| crystal | symmetry | functional | result |
|---|---|---|---|
| trigonal TaOs3Be8 | P3m1 | DFT-r2SCAN | ⟨q_Bader⟩(Ta) 1.06 e; ⟨q_Bader⟩(Os) -3.40 e; ⟨q_Bader⟩(Be) 1.39 e |
| monoclinic SRO (SrRuO3) | C2/c | DFT-r2SCAN | ⟨q_Bader⟩(Sr) 1.62 e; ⟨q_Bader⟩(Ru) 1.78 e; ⟨q_Bader⟩(O) -1.13 e |